First-principles data

Calculations on H₂O* + Cl* → HCl* + OH* on Al-terminated D0₂₃-ZrAl₃(110) with optB88-vdW//rev-vdW-DF2 (remark: not checked against measurements) yield a reaction energy (each species adsorbed separately) of 0.44 eV.
With optB88-vdW//rev-vdW-DF2, we obtain for the reaction Al(CH3CH(CH2)CH3)(iPr-amd)* → Al(CH3CH(CH2)CH3)* + iPr-amd* on Al-terminated NiAl(100) (iPr-amd: N,N'-diisopropylacetamidinate) (remark: this method puts whole depositions too far uphill) a reaction energy (each species adsorbed separately) of -0.40 eV.
With RPBE//rev-vdW-DF2, we obtain for the surface reaction in which Ir(chd)* and O* give Ir(cyclo[CH₂CHCHCHCHCH])* and OH* on an Ir(100) slab (chd: 1,3-cyclohexadiene) (remark: this method puts whole depositions too far uphill) a reaction energy (each species adsorbed separately) of -0.33 eV.
Calculations on the reaction Al(CH3)2* + RhCl(CO)2* → Al(CH3)2Cl* + Rh(CO)2* on Rh(100) with r2SCAN+rVV10//rev-vdW-DF2 (remark: this method puts whole depositions too far uphill) yield a reaction energy (each species adsorbed separately) of -0.27 eV.
With r2SCAN+rVV10, we obtain for the ligand transfer F* + Ga(NMe2)3 → NMe2* + GaF(NMe2)2, which hands NMe2 to a top Al atom (originally bonded to 5 F) on 5-coordinate surface site on α-AlF₃(011̄2) (1.92 nm² cell) (remark: not checked against measurements; other bonds change too) a reaction energy (from the separated reactants to the separated products) of 0.67 eV and a desorption energy of the gaseous product of 3.34 eV.
With optB88-vdW//rev-vdW-DF2, we obtain for the reaction TiI2* + H* → TiI* + HI* on Si/Ti-terminated Ti5Si3(0001) (remark: this method puts whole depositions too far uphill; the program warned about an electronic state) a reaction energy (each species adsorbed separately) of 2.94 eV.
Calculations on the dissociation of adsorbed cyclo[C(CH₃)CH₂CH₂CH₂CH₂] into adsorbed cyclo[C(CH₃)CH₂CH₂CH₂CH] and adsorbed H on the Si-terminated (210) surface of HfSi (cell axes ordered b < c < a) with r2SCAN+rVV10//rev-vdW-DF2 (remark: not checked against measurements) yield a reaction energy (each species adsorbed separately) of 0.01 eV.
With rev-vdW-DF2, we obtain for the reaction Mo(CH3C(O)CC(CH3)O)(acac)* → Mo(acac)* + CH3C(O)CC(CH3)O* on Mo(110) precovered with 11.4 O per nm² (1.75 nm² cell, acac: acetylacetonate) (remark: this method puts whole depositions too far uphill; the layer rearranges into a higher form than its reference, and a lower one may exist; an adsorbed state may be short-lived; the layer has a lower arrangement that the search missed) a reaction energy (each species adsorbed separately) of -1.53 eV.